First-principles data

rev-vdW-DF2 gives the band of the bend of OH bonded to Si (mixed with the Si-O stretch of OH bonded to Si; the lower in wavenumber of 2 such; 2 modes per cell) at the reacting site after the step O-H* + SiMe3Cl → O-SiMe3* + HCl on amorphous SiO2 with 4.1 OH per nm² (1.5 nm² cell) (remark: not checked against measurements; one small patch, and a learned potential made the glass; the product may have lower forms) an out-of-plane IR intensity per cell of 7.0 km/mol.